optB88-vdW//r2SCAN+rVV10 predicts that the reaction [C5H13O2Si]* + MoCl5 → Cl* + [C5H13O2Si]MoCl4* at a full inhibitor layer of trimethoxy(propyl)silane (bound by Si(nPr)(OMe)3 + H* → SiC5H13O2* + CH4O; 2.5 per nm²) on amorphous HfO2 with 6.7 OH per nm² (1.19 nm² cell) (remark: not checked against measurements; its electronic state is in doubt; one patch of a glass that a learned potential made) has a reaction energy with the products still adsorbed, referenced to the separated reactants of 0.39 eV. r2SCAN+rVV10 predicts that the reaction Cl* + Hf(MeCp)2Me(OMe) → OMe* + Hf(MeCp)2MeCl (Hf(MeCp)2Me(OMe) = methoxo(methyl)bis(methylcyclopentadienyl)hafnium) on α-cristobalite SiO2(101) at a coverage of 4.9 Cl nm⁻² (in-plane cell area 1.63 nm²) (remark: not checked against measurements) has a reaction energy with the products still adsorbed, referenced to the separated reactants of -1.17 eV, an energy of the separated products relative to the separated reactants of -0.75 eV and a gaseous product desorption energy of 0.42 eV. r2SCAN+rVV10 predicts that the reaction [C4H9S]* + WOCl4 → Cl* + [C4H9S]WOCl3 at a full inhibitor layer of butanethiol (bound by BuSH → C4H9S* + ½ H2; 5.6 per nm²) on bare TiN(100) (1.78 nm² cell) (remark: not checked against measurements; other bonds change too; the reference layer relaxed to a lower form) has an energy of the separated products relative to the separated reactants of 0.71 eV. optB88-vdW//r2SCAN+rVV10 gives the reaction C6H5* + H2 → C6H6 + H* at a full inhibitor layer of C6H6 (bound by C6H6 → C6H5* + ½ H2; 2.7 per nm²) on clean tungsten (110) surface (in-plane cell area 1.48 nm²) (remark: r2SCAN+rVV10 missed its lab check on layers' densities and losses) a reaction energy with the products still adsorbed, referenced to the separated reactants of -0.92 eV, an energy of the separated products relative to the separated reactants of 1.03 eV and a gaseous product desorption energy of 1.95 eV. HSE06-D3(BJ)//r2SCAN+rVV10 predicts that the reaction HfCl4 → HfCl3* + Cl* at a full inhibitor layer of butanethiol (bound by BuSH + OH* → C4H9S* + H2O; 5.5 per nm²) on wurtzite ZnO(0001) surface hydroxylated with 5.6 OH/nm² at bridging sites (in-plane cell area 1.44 nm²) (remark: not checked against measurements; in the adsorbed product the ligand only bridges to the surface; other bonds change too; the polar slab has an unscreened field) has a reaction energy with the products still adsorbed, referenced to the separated reactants of 1.40 eV. optB88-vdW//r2SCAN+rVV10 predicts that the reaction Si-H* + Ru(EtCp)2 → Si-Ru(EtCp)* + EtCpH (Ru(EtCp)2 = bis(ethylcyclopentadienyl)ruthenium) at a full inhibitor layer of butanethiol (bound by BuSH + NH2* → C4H9S* + NH3; 3.4 per nm²), less one molecule per cell, on (2×1)-reconstructed Si(100) with each dimer capped by one NH2 and one H (NH2 groups all on the same side of the row) (in-plane cell area 1.18 nm²) (remark: not checked against measurements) has a reaction energy with the products still adsorbed, referenced to the separated reactants of -0.14 eV. r2SCAN+rVV10 predicts that the reaction [C4H9S]* + MoO2Cl2 → Cl* + [C4H9S]MoO2Cl at a full inhibitor layer of butanethiol (bound by BuSH → C4H9S* + ½ H2; 5.7 per nm²), less one molecule per cell, on Ru(0001) surface covered by a quarter monolayer of oxygen on hcp sites in a (2×2) pattern (in-plane cell area 1.76 nm²) (remark: not checked against measurements; the reference layer relaxed to a lower form) has a reaction energy with the products still adsorbed, referenced to the separated reactants of -0.67 eV and an energy of the separated products relative to the separated reactants of 1.11 eV. optB88-vdW//r2SCAN+rVV10 gives the reaction O-[C4H11Si]* + MoO2Cl2 → O-MoOCl2(O[C4H11Si])* at a full inhibitor layer of butylsilane (bound by SiH3(nBu) + H* → SiC4H11* + H2; 2.7 per nm²), less one molecule per cell, on amorphous Al2O3 with 7.2×10¹⁴ OH/cm² (in-plane cell area 1.11 nm²) (remark: not checked against measurements; one patch of a glass that a learned potential made; the slab has a lower form) a reaction energy with the products still adsorbed, referenced to the separated reactants of -1.12 eV. optB88-vdW//r2SCAN+rVV10 predicts that the reaction Ge-H* + aniline → Ge-NHPh* + H2 on H/Ge(100)-(2×1) at one H per dimer atom (in-plane cell area 1.28 nm²) (remark: not checked against measurements) has a reaction energy with the products still adsorbed, referenced to the separated reactants of -0.24 eV, an energy of the separated products relative to the separated reactants of -0.16 eV and a gaseous product desorption energy of 0.08 eV. r2SCAN+rVV10 gives the reaction Mo(C6H6)2 → Mo(C6H6)* + C6H6* on clean copper (111) surface (in-plane cell area 0.88 nm²) (remark: not checked against measurements; a structure isn't fully relaxed) a reaction energy with the products still adsorbed, referenced to the separated reactants of -1.03 eV. HSE06-D3(BJ)//r2SCAN+rVV10 predicts that the reaction Ge-H* + Ru(dmbd)(CO)3 → Ge-Ru(CO)3(dmbd·H)* (Ru(dmbd)(CO)3 = tricarbonyl(2,3-dimethylbutadiene)ruthenium) on Si0.5Ge0.5(100)-(2×1):H (1 H per dimer atom) (in-plane cell area 1.22 nm²) (remark: not checked against measurements; one random arrangement of the alloy) has a reaction energy with the products still adsorbed, referenced to the separated reactants of -0.72 eV. rev-vdW-DF2//r2SCAN+rVV10 gives the reaction Ru(chd)(CO)2* + H2 → Ru(chd)(CO)2(H2) (which leaves the surface) on amorphous MoO3 with 4.1 OH per nm² (a model of molybdenum's native oxide), carrying the product of Ru(chd)(CO)3 → Ru(chd)(CO)2* + CO (in-plane cell area 1.46 nm²) (remark: not checked against measurements; one patch of a glass that a learned potential made; the precursor's own reaction is doubtful) an energy of the separated products relative to the separated reactants of 1.22 eV.